Computed values

formula  symmetry  system  theory  remark  result  expt.
Ga2ZnNi  P-3m1, no. 164  2 GPa  PET-MAD-S 1.6 (machine-learned potential)  without LO-TO splitting  highest Γ-point phonon frequency 298 cm^-1  -
Au3Cl2Br  Immm, no. 71  -  PET-OMat-S (machine-learned potential)  -  lowest optical phonon frequency at Γ (imaginary shown as negative) -178.2 cm^-1  -
Co6HfGe6  P6/mmm, no. 191  -0.8% uniaxial strain parallel to [1-100]  SevenNet-l3i5 (machine-learned potential)  -  ΔE vs. the undeformed cell 0.433 meV/atom; uniaxial stress σ (positive in tension) -1.305 GPa  -
Mn4Co3BaO12  Im-3, no. 204  -  PBE+U  -  a-axis lattice constant 7.520 angstrom  -
HfAl2SrO6  R32, no. 155  -  r²SCAN  -  V/N 10.2 Å^3/atom  -
TiWO5  Amm2  -1.5% biaxial strain in the (010) plane  LDA  doubtful: the cells may differ in a second way, such as a distortion that only some of them made, so their differences needn't come from the stated change  calculated bandgap 0.86 eV  -
Mg2SnSiN4  I-4  -  PBEsol+D3(BJ)  -  me* 0.26 mₑ  -
dhcp Al  -  -  PBE  without LO-TO splitting  highest Γ-point phonon frequency 314 cm^-1  -
Pt4GeSi3  Cmc2_1, no. 36  ε_biax = -0.5% in the (001) plane  PET-OMAD-S (machine-learned potential)  -  ΔE vs. the undeformed cell 0.469 meV/atom; average in-plane normal stress (+ tensile, − compressive) -1.059 GPa  -
InAlTe3  P63/mmc  -  r²SCAN  doubtful: it includes the strain energy of another functional's geometry  E_form -0.29 eV/atom  -
D022 Pd3Nb  I4/mmm, no. 139  ε_biax = -1.2% in the (100) plane  PET-OMat-S (machine-learned potential)  -  ΔE vs. the undeformed cell 3.197 meV/atom; average in-plane normal stress (+ tensile, − compressive) -2.777 GPa  -
Rb4AgCl5  Immm  -  PET-OMat-S (machine-learned potential)  -  lowest optical phonon frequency at Γ (imaginary shown as negative) -78.42 cm^-1  -
Sn2SSe2Te  P3m1, no. 156  -  PBE+D3(BJ)  -  V/N 25.7 Å^3/atom  -
CeAuSn  P63mc  +2% uniaxial strain along [0001]  RPBE  -  density of states N(E) averaged over approximately EF ± 0.2 eV 2.465 states/eV per atom; spin polarization near EF 95.70 %; largest atomic spin magnetic moment 0.789 μ_B  -
S  P3_121, no. 152  -  LDA  -  VRH shear modulus G 12.04 GPa; E_VRH 30.99 GPa; elastic modulus C11 22.17 GPa; elastic modulus C12 10.02 GPa; elastic modulus C13 23.99 GPa; elastic modulus C33 136.7 GPa  S (Fddd): Young's modulus 19.4 GPa; S (amorphous, glassy): shear modulus 2.1 GPa (273 K)
MoSSe  -  atomically thin sheet  HSE06  doubtful  EA 4.18 eV  -